[r2SCAN] AsCuMg (F-43m): density = 5.35 g/cm³, energy above competing phases = 52 meV/atom, cohesive energy = 3.22 eV/atom, states at Fermi level = 0.02 per eV per atom